pristine Ru(0001), surface Ru atom (bonded to 9 Ru, and to O of the adsorbate; level with the adsorbate-free surface's top heavy atom; one of 2 alike) beside intact adsorbed MeSO3H, coverage 0.99 per nm² / r2SCAN on r2SCAN+rVV10 geometries (remark: at best metastable, as a reacted form is lower) / ground-state partial charge on Ru from Bader analysis: 0.10 e / Ru Bader charge (core-hole state, incl. hole charge): -0.18 e